Simulation summary

- antiparallel bilayer of MgBr2 on GaSe sliding from AbbA BaC to AbbA CbA stacking, stacking sequence read from the bottom up, capital letters denote anions, lattice-matched by strain: r2SCAN+rVV10 (remark: not checked against measurements) lattice constant 3.774 Å, equi-biaxial in-plane strain ε∥ in GaSe 0.61 %, equi-biaxial in-plane strain ε∥ in MgBr2 -1.23 %, change in electrostatic potential difference across the slab (vacuum above minus vacuum below) 18.4 mV, switchable P_2D (half the absolute change in vertical dipole per area) 0.081 pC/m, interlayer binding energy (in AbbA BaC stacking) 12.70 meV/Å²